CaCo2SiGe (space group Fmm2) was studied in PBEsol+DMFT, where its maximum long-time d-shell magnetic moment in the paramagnetic phase equals 0.096 Bohr magnetons, its highest instantaneous on-site magnetic moment of the d electrons equals 1.368 Bohr magnetons and its quasiparticle mass enhancement equals 1.246.
Within PBEsol+DMFT, tetragonal Mn8Pd (space group I4/mmm) is found to have a maximum long-time d-shell magnetic moment in the paramagnetic phase of 0.686 Bohr magnetons, a highest instantaneous on-site magnetic moment of the d electrons of 2.198 Bohr magnetons and a quasiparticle mass enhancement of 1.771.
tetragonal MoWTa4 (space group P4/mmm) was studied in PBEsol+DMFT, where its maximum long-time d-shell magnetic moment in the paramagnetic phase equals 0.079 Bohr magnetons, its highest instantaneous on-site magnetic moment of the d electrons equals 1.710 Bohr magnetons and its quasiparticle mass enhancement equals 1.019.
LaRuSi3 (space group Fmm2) was studied in PBEsol+DMFT, where its maximum long-time d-shell magnetic moment in the paramagnetic phase equals 0.022 Bohr magnetons, its highest instantaneous on-site magnetic moment of the d electrons equals 1.397 Bohr magnetons and its quasiparticle mass enhancement equals 1.041.
MnFe2Co3 (space group P4/mmm) (+2.4% biaxial strain in the (110) plane) was studied in PBEsol+DMFT, where its maximum long-time d-shell magnetic moment in the paramagnetic phase equals 3.504 Bohr magnetons and its highest instantaneous on-site magnetic moment of the d electrons equals 3.674 Bohr magnetons.
ZrMoN (space group P4/nmm) (-1% uniaxial strain along [110]) was studied in PBEsol+DMFT, where its maximum long-time d-shell magnetic moment in the paramagnetic phase equals 0.094 Bohr magnetons, its highest instantaneous on-site magnetic moment of the d electrons equals 1.736 Bohr magnetons and its quasiparticle mass enhancement equals 1.073.
Within PBEsol+DMFT, tetragonal PtMn2W (space group P4/mmm) (+0.8% uniaxial strain parallel to [110]) is found to have a maximum long-time d-shell magnetic moment in the paramagnetic phase of 1.056 Bohr magnetons, a highest instantaneous on-site magnetic moment of the d electrons of 2.230 Bohr magnetons and a quasiparticle mass enhancement of 2.321.
Within PBEsol+DMFT, TaMnIrAl (space group F-43m) is found to have a maximum long-time d-shell magnetic moment in the paramagnetic phase of 0.068 Bohr magnetons and a highest instantaneous on-site magnetic moment of the d electrons of 1.702 Bohr magnetons.